Simulation summary

Task: estimate the rev-vdW-DF2 result for γ-SeO₂ [Pmc2₁, no. 26].
Answer: directionally averaged hole effective mass (harmonic mean) 2.755 mₑ

Q: What does r²SCAN+rVV10 give for FrAgSnCl₂F₄ [C2, no. 5] (under biaxial strain of +0.8% in the (001) plane) (remark: doubtful)?
A: The directionally averaged hole effective mass (harmonic mean) is 6.109 mₑ.